Calculated properties

GGA-PBEsol run on diamond cubic Si, Ga interstitial (Gaᵢ), at the global minimum of its migration energy profile (remark: the same calculation in r2SCAN missed its lab check) finished: isotropic principal value of the elastic dipole (positive if it expands the crystal) (charge +1, Fermi level at the valence band top) = 8.1 eV